DFT results

Q: What does DFT (PBE) give for K2NaBiO4 (P2/c)?
A: The magnetic moment per atom is 0.00 Bohr magnetons per atom.

Q: What does r2SCAN with spin-orbit coupling, self-consistent give for FePtGe2 (P21/m)?
A: The self-consistent r2SCAN magnetocrystalline anisotropy constant K is 1.83 MJ/m³ and the E_MCA per magnetic atom (self-consistent r2SCAN+SOC) is 0.689 meV.

Q: What does diffusion Monte Carlo on cohesion (with LDA's fixed nodes, against r2SCAN) give for MgZrN2 (I41/amd)?
A: The DMC correction to the cohesive energy is 0.03 eV atom⁻¹.

Q: What does hybrid DFT (HSE06) give for Li2SnSe3 (Cc)?
A: The calculated band-gap energy is 2.17 eV.

Task: estimate the r2SCAN+rVV10 result for Gd(NH2)3 (P6322).
Answer: density 3.67 g/cm³, formation energy with respect to competing phases 6 meV atom⁻¹ and E_coh per atom 3.93 eV atom⁻¹

Task: estimate the DFT (r2SCAN) result for Mn2FeTaO6 (R3).
Answer: density 6.65 g/cm³, formation energy with respect to competing phases 25 meV atom⁻¹ and E_coh per atom 5.90 eV atom⁻¹

Task: estimate the PBE0 result for cubic strontium hafnate.
Answer: atomic volume 14.0 Å3/atom

Q: What does r2SCAN+U+rVV10 give for CsVBr3 (P63/mmc)?
A: The highest magnetic moment on any atom is 2.54 μ_B, the Js is 0.00 T and the min(E_non-FM) − EFM is -90 meV per magnetic atom.
Experiment gives it an ordered moment of 1.87 μB (CsNiCl3 type, for V, neutron diffraction).

Q: What does DFT (r2SCAN) give for Mn4FeB2P (I4/mcm)?
A: The density is 6.83 g/cm³, the formation energy with respect to competing phases is -14 meV atom⁻¹, the E_coh per atom is 4.62 eV atom⁻¹ and the electronic density of states at the Fermi level N(EF) is 0.41 per eV per atom.

Q: What does DFT (r2SCAN) give for LuCoB4 (Cmmm)?
A: The ΔHf is -0.63 eV atom⁻¹.

Q: What does r2SCAN+rVV10 give for Be5Se4I2 (P-4m2)?
A: The density is 4.49 g/cm³, the formation energy with respect to competing phases is 23 meV atom⁻¹ and the E_coh per atom is 3.85 eV atom⁻¹.

Q: What does DFT (r2SCAN) give for Sr2RhC2 (P-3m1)?
A: The atomic volume is 21.0 Å3/atom.